Computed values

Q: What does GGA-PBEsol give for the band of the In-O stretch of OH bonded to Hf and In (mixed with the symmetric In-O stretch of OH bonded to three In; one mode per cell) at the reacting site after the step O-H* + HfCl4 → O-HfCl3* + HCl on hydroxyl-terminated bixbyite In2O3(111) with 3.4 bridging OH groups per square nanometer (1.8 nm² supercell) (remark: the product may have lower forms)?
A: The mean length of the stretching bonds is 2.180 Å.

Task: estimate the rev-vdW-DF2 result for CH2CH2I adsorbed on Mo(110) precovered with 2.9 (CH3)3CN per nm² (1.75 nm² cell) (remark: this method missed its lab check on clean surfaces; an adsorbed state may be short-lived).
Answer: formation energy (against CH4(g), HI(g) and H2(g)) 0.81 eV

Q: What does r²SCAN ΔSCF on r²SCAN+rVV10 geometries give for an O atom (in C5H7O2; bonded to C, and to 2 W of the surface) of the adsorbed product of the step Cu(acac)2 → Cu(acac)* + acac* on W(110) (clean surface) (areal coverage of 0.88 per square nanometer) (remark: not checked against measurements; the product may have lower forms)?
A: The core-level O 1s binding-energy shift (relative to O bonded to 2 H in gaseous H2O, after adding the adsorbate-free surface's work function) is -3.35 eV, the initial-state part of the O 1s shift (relative to O bonded to 2 H in gaseous H2O, after adding the adsorbate-free surface's work function) is 2.03 eV and the final-state (screening) part of the O 1s shift (relative to O bonded to 2 H in gaseous H2O, after adding the adsorbate-free surface's work function) is -5.38 eV.

Q: What does rev-vdW-DF2 give for diffusion of the interstitial H in bulk Al3Sc (remark: the same calculation in r2SCAN missed its lab check)?
A: The migration barrier is 0.15 eV.

Task: estimate the HSE06 ΔSCF on r²SCAN+rVV10 geometries result for a Cl atom (bonded to 2 Zn of the surface) of reacted SiMe3Cl (split into C3H9Si (on O) and Cl (on Zn)) on bare wurtzite ZnO(10-10) (coverage 0.75 per nm²) (remark: not checked against measurements; other products may be lower).
Answer: core-level Cl 2p3/2 binding-energy shift (relative to Cl bonded to Si in gaseous SiMe3Cl) -1.60 eV

Q: What does LAK ΔSCF on r²SCAN geometries give for an In atom (with a share of the trapped electrons; neighbours O at 2.11, 2.16, 2.36, 2.38 and 2.50 Å; nearest metal In at 2.90 Å; 2.1 Å from the defect) at an O vacancy (charge 0; the missing O was bonded to 3 In; nearest metals In at 1.7 Å, In at 2.1 Å, In at 2.5 Å, In at 3.1 Å and In at 3.1 Å) in amorphous 4:1:1 indium-gallium-zinc oxide (remark: not checked against measurements; a learned potential made the glass; it may ionize in a larger cell)?
A: The core-level In 3d binding-energy shift (relative to its element's mean in the defect-free film) is -0.25 eV.

Q: What does GGA-PBEsol give for the band of the bend of CH bonded to two C and Hf (the 5th highest in wavenumber of 6 such; 4 modes per cell) at the reacting site after the step O-H* + HfCp2Me2 → O-Hf(C5H5)2Me* + CH4 on hydroxylated α-cristobalite SiO2(101) (single silanols, 4.9 OH/nm²) (1.6 nm² supercell) (remark: not checked against measurements; the product may have lower forms)?
A: The infrared intensity (per cell, field normal to the surface) is 53 km/mol.

Task: estimate the r²SCAN result for the Si–Y complex (Si_{La}–Y_{La}) in hexagonal lanthanum oxide (#164) (charge +1, atom: Y with 6 O at 2.23 to 2.48 Å, part of the defect).
Answer: Bader charge of Y (ground state) 2.20 e

Task: estimate the r²SCAN result for GaN:Bi (P6₃mc) with [Bi] = 6.1×10²⁰ cm⁻³ (1.39% of N sites) (regular array of uncharged dopant atoms, r2SCAN-optimized cell of the undoped host, site point group 3m) (remark: not checked against measurements).
Answer: mean nearest-neighbor distance of Bi 2.410 Å, shortest nearest-neighbor distance of Bi 2.408 Å, longest nearest-neighbor distance of Bi 2.417 Å, displacement of Bi from the lattice site 0.08 Å and mean nearest-neighbor distance of the replaced atom in the undoped host 1.948 Å

Task: estimate the LDA result for the SnSSe-on-SnS2 bilayer, AbC AbC stacked, with the SnSSe layer ordered Se-Sn-S upward (sites labeled bottom to top, uppercase for anions and lowercase for cations, strained to the same lattice parameter) (remark: not checked against measurements).
Answer: interlayer spacing between the facing atomic planes 2.796 Å, electrostatic potential step (vacuum above minus below) -159.4 mV, interlayer shear mode of rigid layers 22.6 cm-1 and interlayer breathing mode of rigid layers 32.4 cm-1

Task: estimate the HSE06 on r²SCAN+rVV10 geometries result for non-polar orthorhombic (Pbcn) HfO2 with N on 3.12% of the anion sites and H on 3.12% of the anion sites (fully relaxed Hf32O60N2H2 supercell) (remark: not checked against measurements).
Answer: highest filled level relative to the polar Pca21 phase's (aligned at the anions) 0.19 eV and lowest empty level relative to the polar Pca21 phase's (aligned at the anions) -0.03 eV

Task: estimate the r²SCAN result for Br at a vacancy trap on the Hf sublattice of hafnium nitride (#225) (Br coordinated by 6 N and 4 Hf, vacancy formation energy included, Br from HBr releasing H2, removed Hf referenced to elemental Hf) (remark: not checked against measurements).
Answer: solution energy (without zero-point energy) 6.84 eV and solution energy (with zero-point energy) 6.85 eV

Q: What does DD-PBE0 on HSE06 geometries give for Be on Si's site next to vanadium (V, which isn't a vacancy) on Si's site in 4H-SiC (P63mc) (4H polytype, charge -2, spin 1/2, on the hexagonal site of Si and the quasi-cubic site of Si, about Cs symmetry)?
A: The net spin on all the Be atoms is -0.01 electrons, the net spin on all the C atoms is -0.06 electrons, the net spin on all the Si atoms is 0.06 electrons and the net spin on all the V atoms is 1.01 electrons.

Task: estimate the HSE06 on r²SCAN geometries result for a Ga atom (bonded to 4 O at 1.77 to 1.88 Å) in indium gallium oxide (amorphous, 1 In per 1 Ga) (quenched structure 8, no defects) (remark: such values missed their lab check; a learned potential made the glass; the sign means little, as η is near 1).
Answer: quadrupole coupling C_Q of ⁷¹Ga 18.1 MHz

Q: What does optB88-vdW on rev-vdW-DF2 geometries give for an ordered monolayer of the amine C4H11N (R-NH2 → RNH2*, R = butyl) on unmodified rhodium (111) (2-molecule cell, 4.6 molecules/nm²) (remark: not checked against measurements; noisy by about 0.05 eV)?
A: The work function of the uncoated surface is 5.46 eV.

Q: What does PBEsol on rescaled r²SCAN geometries give for a freestanding [100]-oriented nanowire, 0.47 nm in diameter, of ScAl (#221) (3 atoms per unit cell, composition Al2Sc) (remark: this method missed its lab check on elements' work functions; the relaxation wasn't fully converged)?
A: The work function is 3.40 eV.

Q: What does HSE give for the In–vacancy complex (In_{Ga}–Vac_{N}) in wurtzite gallium nitride (charge +2, spin 1/2, about Cs symmetry, nucleus: Ga with 4 N at 1.92 to 2.01 Å, 5.19 Å from the atom with the most spin)?
A: The quadrupole coupling eQVzz/h of ⁶⁹Ga is 19.8 MHz, the field-gradient asymmetry η is 0.47, the net spin on the atom (in its Voronoi cell) is 0.003 electrons, the net s spin on the atom (in its PAW sphere) is 0.001 electrons, the net p spin on the atom (in its PAW sphere) is 0.002 electrons and the net d spin on the atom (in its PAW sphere) is 0.001 electrons.

Task: estimate the harmonic transition-state theory on RPBE//rev-vdW-DF2 result for the reaction HCOOH* → HCO* + OH* on Ru(0001) precovered with 2.9 tmm per nm² (1.02 nm² cell, tmm: trimethylenemethane) (remark: the reactant is unbound in this method, so this means little).
Answer: log10 of the forward rate constant in s⁻¹ (200 °C) 11.0, log10 of the forward rate constant in s⁻¹ (300 °C) 11.4 and log10 of the forward rate constant in s⁻¹ (400 °C) 11.6

Task: estimate the RPBE//rev-vdW-DF2 result for a SiH3SiHSiH3 adsorbate on Si-terminated TaSi2(10-12) bearing 6.5 I atoms nm⁻² (1.53 nm² surface supercell) (remark: the same calculation in rev-vdW-DF2 missed its lab check on clean surfaces; the surface itself rearranges; the layer rearranges into a higher form than its reference, and a lower one may exist; an adsorbate has partly split; an adsorbed state may be short-lived; the search may have missed a lower arrangement of the layer).
Answer: change in adsorption energy from the clean surface (positive if weaker) 2.56 eV

Q: What does PBEsol on rescaled r²SCAN geometries give for an extra F atom in amorphous Ti47N33O20 (in one cell, at the highest saddle of the easiest endless path, with nearby atoms Ti 1.94, Ti 1.97, Ti 2.01 Å away, without zero-point energy) (remark: not checked against measurements; the glass itself settled at a site, which makes this unsure; the glass itself settled at a saddle, which makes this unsure; a most stable site has a host atom moved to another place, and a lower one may have been missed; for H in metallic glasses such barriers are mostly above the measured ones; a learned potential made the glass)?
A: The activation energy of diffusion is 3.17 eV.

Q: What does r²SCAN+rVV10 give for the reaction Te-O + HF → Te-F + H-O of one molecule with one Te-O bond in vitreous TeO2 (one site chosen for a low-lying TS, d(Te–O) = 2.22 Å, ∠Te–O–Te = 132°, 4 O on the attacked Te, 2 Te on the leaving O) (remark: a learned potential made the glass; other bonds change too; the molecule splits at another bond first)?
A: The zero-point correction to the reaction energy (from the free gas and the empty glass) is 0.06 eV.

Q: What does r²SCAN ΔSCF on r²SCAN+rVV10 geometries give for a surface Hf atom (bonded to 5 O and F, and to F of the adsorbate; 3.2 Å below the adsorbate-free surface's top heavy atom; one of 2 alike) beside reacted XeF2 (split into Xe (with no bond to the surface) and 2 × F (on Hf)) on F-terminated amorphous HfO2 (6.7 F nm⁻²) (areal coverage of 0.84 per square nanometer) (remark: its lab check passed, but had no case like this; one small patch, and a learned potential made the glass; the surface is metastable, as it has a lower form; its calibration, in a metal, may not carry over; other products may be lower; less sure for a transition metal in a compound)?
A: The core-level Hf 4f7/2 binding energy (from the vacuum level of the adsorbate-free surface, calibrated to one measured line) is 22.31 eV.

Q: What does harmonic transition-state theory on RPBE//rev-vdW-DF2 give for the reaction Ti(cyclo[CCHCHCHCH])Cl3* → TiCl3* + cyclo[CCHCHCHCH]* on Si/Ti-terminated C54-TiSi2(131) (axes a < b < c) (remark: the saddle has no imaginary mode on a rigid slab; close to its periodic image, so may depend on the cell's size; the barrier may be too low, as DFT didn't follow the whole path; the saddle is mainly another motion than the bond's breaking)?
A: The log10 of the backward rate constant in s⁻¹ (300 °C, per site at unit coverages) is -14.6.

Task: estimate the DD-RSH-CAM result for a Br substitutional on O in magnesium aluminate spinel (#227) (remark: this charge state isn't settled).
Answer: distance from the Br atom to its nearest neighbour, O (charge +3) 2.52 Å, displacement of the Br atom from the lattice site (charge +3) 0.79 Å, distance from the Br atom to its nearest neighbour, Al (charge +1) 2.39 Å, displacement of the Br atom from the lattice site (charge +1) 0.53 Å, distance from the Br atom to its nearest neighbour, Al (charge -1) 2.45 Å and displacement of the Br atom from the lattice site (charge -1) 0.40 Å

Task: estimate the TASK result for N substituting for O near the a-Al2O3/a-InGaZnO4 interface (0.2 angstroms inside the InGaZnO4 (amorphous) from interface 1) (remark: one site in one model; includes a wider rearrangement of the stack; its depth differs with its charge; the same calculation in HSE06 missed its lab check).
Answer: transition level above valence band of amorphous InGaZnO4 (+5/+4) 1.43 eV, transition level above valence band of amorphous InGaZnO4 (+5/0) 1.33 eV and transition level above valence band of amorphous InGaZnO4 (+4/-1) 1.29 eV

Q: What does rev-vdW-DF2 give for an ordered monolayer of the sulfonic acid C6H6O3S (R-SO3H → RSO3* + H*, R = phenyl, H* on a surface anion) on bare monoclinic ZrO2(-111) (2.25 molecules per nm², 1 per cell) (remark: not checked against measurements)?
A: The reaction energy per molecule (from the uncoated surface and the gas, negative if favourable) is -3.30 eV and the reaction energy per area (from the uncoated surface and the gas, negative if favourable) is -7.4 eV/nm².

Task: estimate the r²SCAN result for an O atom (bonded to 4 Zn; 3.69 Å from the defect) at an O vacancy with one H 2.6 Å away (charge -1; as H on metal; the missing O was bonded to 1 Ga and 2 Zn; the metals nearest to the vacant site are Zn at 1.4 Å, Zn at 1.5 Å, Zn at 1.8 Å, Ga at 2.5 Å and Zn at 2.9 Å) in gallium zinc oxide (amorphous, 1 Ga per 5 Zn) (remark: such values missed their lab check; a learned potential made the glass; it may ionize in a larger cell; metals trap two of the electrons, and in HSE06 such forms are almost never as stable as charge +1).
Answer: quadrupole coupling C_Q of ¹⁷O 2.18 MHz and field-gradient asymmetry η 0.81

Task: estimate the PBEsol on r²SCAN geometries result for Bi on Ru's site in RuAl (Pm-3m) (rich limits set by the pure elements or spontaneous vacancies, ignoring other compounds) (remark: not checked against measurements; may not be converged with the cell's size).
Answer: solution energy (Ru-rich, Bi from bulk Bi) 2.58 eV and solution energy (Al-rich, Bi from bulk Bi) 1.32 eV

Q: What does LC-ωPBE-D3(BJ)/SMD//B3LYP-D4 give for the Si-O bond-breaking step in wet etching of low-k SiCOH (modeled by the Si(CH3)(OH)2-OSiH3 cluster) by aqueous HF2⁻ (explicit solvation by 4 further H2O, 1 mol dm⁻³ etchant, by an associative mechanism) (remark: this method missed its lab check)?
A: The Gibbs energy barrier at 25 °C (largest rise from the reactants or any minimum reached first) is 60.1 kJ/mol and the log10 of the Eyring rate per bond in s⁻¹ (25 °C, 1 mol/L of etchant) is 2.3.

Q: What does rev-vdW-DF2 on r²SCAN+rVV10 geometries give for the reaction Ga-O + NH3 → Ga-NH2 + H-O of one molecule with one Ga-O bond in vitreous InGaZnO4 (single site picked for low TS energy, d(Ga–O) = 1.91 Å, attacked Ga coordination 5 O, leaving O coordination 2 Ga + 1 In, angles to the bond at that O = 104°, 105°) (remark: barely checked against measurements; a learned potential made the glass; other bonds change too; probably about 0.2 eV too low, to judge by coupled cluster on molecules; the search is unsure in glasses with a metal)?
A: The transition-state energy (relative to the free gas and the empty glass) is 0.42 eV.

Task: estimate the r²SCAN+rVV10 result for an individual titanium atom adsorbed on the (110) surface of tantalum under an equibiaxial compressive strain of 1.5% (remark: functionals disagree on its spin).
Answer: distance to the nearest Ta atom (at the easiest hop's saddle) 2.61 Å, height above the clean surface's outermost atom (at the easiest hop's saddle) 2.08 Å, Bader charge (at the easiest hop's saddle) 0.56 e and magnitude of its Hirshfeld spin moment (at the easiest hop's saddle) 1.69 μB

Task: estimate the r²SCAN result for Ge substituting for Al at the Σ5 (310)[001] symmetric tilt grain boundary in θ-CuAl2 (substituting for Al 1.6 Å from the boundary plane, one solute atom per 0.91 nm²) (remark: not checked against measurements).
Answer: segregation energy from a substitutional site in bulk CuAl2 (negative if bound) 0.07 eV